Computed values

Task: estimate the HSE06 result for a two-dimensional (2D) nanosheet of CrSiS3 (remark: not the ground state).
Answer: magnetization M 0.60 μB per atom

Q: What does PBEsol give for the (11-20) WC-type tantalum(IV) carbide surface (#187) (7.6 Å film) (remark: doubtful: it includes the strain energy of another functional's geometry)?
A: The E_surf is 2.85 J/m².
When TaC (phase not stated) is measured, the mean surface energy is 1.29 J/m² (1373 K).